DFT results

Q: What does DFT (PBE) give for the (011) surface of orthorhombic CaCu₂ (Imma)?
A: The surface energy is 0.69 J/m2.

Task: estimate the DFT (r2SCAN) result for the (001) surface of tetragonal Sc₂Au₃ (I4/mmm).
Answer: surface energy 1.42 J/m2

Task: estimate the DFT (r2SCAN) result for the (0001) surface of hexagonal TlHf₂TiS₆ (P-62m).
Answer: surface energy 0.02 J/m2

Q: What does DFT (r2SCAN) give for the (100) surface of monoclinic U₂W₃Si₄ (P2₁/c)?
A: The surface energy is 1.61 J/m2.

Task: estimate the DFT (r2SCAN) result for the (11-20) surface of trigonal Ca₂IrBe (P-3m1).
Answer: surface energy 0.93 J/m2

Q: What does DFT (r2SCAN) give for the (100) surface of BaNiAs (P21/c) (no spin)?
A: The surface energy is 0.59 J/m2.

Q: What does r²SCAN+rVV10 give for the (311) surface of cubic CeMgNi₄ (F-43m) (nonmagnetic calculation)?
A: The surface energy is 2.02 J/m2.

Q: What does DFT (r2SCAN) give for the (21-31) surface of hexagonal NiPtGe (P-62m) (nonmagnetic calculation)?
A: The surface energy is 1.41 J/m2.

Task: estimate the DFT (PBE) result for the (100) surface of cubic BaPb₃ (Pm-3m).
Answer: surface energy 0.38 J/m2

Task: estimate the DFT (r2SCAN) result for the (113) surface of tetragonal CuZnS₂ (P-4m2).
Answer: surface energy 0.61 J/m2

Q: What does DFT (r2SCAN) give for the (101) surface of CaOsSi3 (I4mm)?
A: The surface energy is 1.25 J/m2.

Task: estimate the r²SCAN+rVV10 result for the (001) surface of tetragonal Mo₄CdB₄ (P-4m2).
Answer: surface energy 0.89 J/m2

Task: estimate the DFT (r2SCAN) result for the (111) surface of AcCuSi3 (I4mm).
Answer: surface energy 0.92 J/m2

Task: estimate the DFT (r2SCAN) result for the (11-20) surface of hexagonal La₃Mg₃Ni₂Zn (P-62m) (nonmagnetic calculation).
Answer: surface energy 0.91 J/m2

Task: estimate the DFT (PBE) result for the (310) surface of W2B (I4/mcm).
Answer: surface energy 3.28 J/m2

Task: estimate the DFT (PBE) result for the (001) surface of TlNi2S2 (I4/mmm) (another cut, no spin).
Answer: surface energy 0.23 J/m2

Task: estimate the r²SCAN+rVV10 result for the (10-11) surface of hexagonal Al₃BC (P6₃/mmc) (remark: may be polar).
Answer: surface energy 2.37 J/m2

Task: estimate the DFT (r2SCAN) result for the (150) surface of AcNiGe2 (Cmcm) (no spin).
Answer: surface energy 0.79 J/m2

Task: estimate the r²SCAN+rVV10 result for the (001) surface of CaNiN (P42/mmc) (another cut, no spin).
Answer: surface energy 1.96 J/m2

Q: What does DFT (r2SCAN) give for the (110) surface of cubic Os₂TiSi (Fm-3m)?
A: The surface energy is 2.80 J/m2.

Q: What does r²SCAN+rVV10 give for the (0001) surface of rhombohedral CsZrTe₂ (R-3m)?
A: The surface energy is 0.44 J/m2.

Q: What does DFT (r2SCAN) give for the (213) surface of tetragonal BaY₂BeO₅ (I4/mcm)?
A: The surface energy is 1.15 J/m2.

Task: estimate the r²SCAN+rVV10 result for the (111) surface of cubic MgRh₃H₄ (Pm-3m) (same orientation, cut at a different position).
Answer: surface energy 1.41 J/m2

Q: What does r²SCAN+rVV10 give for the (01-12) surface of CdI2-type MgI₂?
A: The surface energy is 0.22 J/m2.

Q: What does DFT (r2SCAN) give for the (101) surface of tetragonal YOF (P4/nmm)?
A: The surface energy is 0.82 J/m2.

Task: estimate the r²SCAN+rVV10 result for the (110) surface of cubic RhSbS (P2₁3).
Answer: surface energy 1.61 J/m2

Task: estimate the DFT (r2SCAN) result for the (010) surface of orthorhombic K₂SnO₃ (Pnma).
Answer: surface energy 0.47 J/m2

Q: What does DFT (r2SCAN) give for the (11-20) surface of trigonal Ce₂PON (P3m1)?
A: The surface energy is 1.19 J/m2.

Q: What does DFT (r2SCAN) give for the (10-11) surface of trigonal AcGaGe (P3m1)?
A: The surface energy is 0.80 J/m2.

Q: What does r²SCAN+rVV10 give for the (110) surface of LaPt (Pmma)?
A: The surface energy is 1.05 J/m2.

Task: estimate the DFT (r2SCAN) result for the (0001) surface of trigonal ScHf₂As₃Se₆ (P-31m).
Answer: surface energy 0.04 J/m2

Q: What does DFT (r2SCAN) give for the (103) surface of tetragonal AcPt₂Ge₂ (I4/mmm)?
A: The surface energy is 1.12 J/m2.